Computed values

- non-crystalline InGaZnO4 formed by cooling at 270 kelvin per picosecond, Zn atom (bonded to 4 O; 3.50 Å from the defect) at interstitial H (charge +1; as a hydroxyl; nearest metals Zn at 2.4 Å, In at 2.6 Å, Ga at 2.6 Å, In at 2.8 Å and In at 2.9 Å): r²SCAN (remark: not checked against measurements; a learned potential made the glass; without the cell's charged background, about 0.2 eV higher per unit of positive charge; with the core hole its sign may differ) initial-state ΔBE(Zn 1s) vs. the Zn mean in the defect-free film 0.06 eV, change in the atom's initial-state Zn 1s binding energy on introducing the defect 0.05 eV